DFT results

As2Se3 in the amorphous state, reaction As-As + HF → As-F + H-As of one molecule with one As-As bond, at one 2.52 Å bond picked as typical, with the attacked As bonded to 2 Se and 1 As, and the leaving As to 2 Se and 1 As at angles of 93° and 106° to the bond, in the product / r2SCAN+rVV10 (remark: a learned potential made the glass) / Bader charge of the attacked As 0.94 e / Bader charge of the leaving As 0.69 e / Bader charge of the molecule's F -0.72 e / Bader charge of the transferred H -0.25 e